Simulation summary

Task: estimate the rVV10 result for VReS₃Se (P3m1) (lattice fixed to that of WReS₃Se).
Answer: calculated energy gap 0.00 eV

Task: estimate the LAK result for Sr₂CaPbTe₄ (P2/m) (uniaxially strained by +1% along [001]).
Answer: calculated energy gap 2.57 eV

Q: What does HSE06 hybrid DFT give for MoRh₂Cu (Pmmm)?
A: The calculated energy gap is 0.00 eV.

Task: estimate the sX-LDA result for NbMo₂Si₆ (C222) ((001)-plane biaxial strain: +2%).
Answer: calculated energy gap 0.00 eV

Task: estimate the HSE06 hybrid DFT result for ordered AlP₀.₅As₀.₅ (I4̄2d).
Answer: calculated energy gap 2.17 eV

Q: What does HSE06 hybrid DFT give for ordered In₀.₅Al₀.₅As₀.₇₅P₀.₂₅ (Amm2)?
A: The calculated energy gap is 1.66 eV.

Task: estimate the HISS result for NaH3N3C3O3Cl (R3m) (-2.25% biaxial strain in the (0001) plane).
Answer: calculated energy gap 7.33 eV

Task: estimate the MN15-L result for Nb₃Te₂ (I4/mmm) ((001)-plane biaxial strain: +2%).
Answer: calculated energy gap 0.00 eV

Task: estimate the HSE06 hybrid DFT result for InAl₂B₂As₅ (R3m) (under +3.38% shear between [112̄0] and [0001]).
Answer: calculated energy gap 0.23 eV

Q: What does DFT-LDA give for RbLi₂As (R3̄m)?
A: The calculated energy gap is 0.32 eV.

Q: What does DFT (PBEsol) give for CsLiTeBrCl₅ (P1)?
A: The calculated energy gap is 2.94 eV.

Task: estimate the PBEsol+DMFT result for nickel nitride (Ni₃N) (P6̄m2).
Answer: calculated energy gap 0.00 eV
Experiment gives Ni3N (P6322) a band gap of 0 eV (metallic, no gap).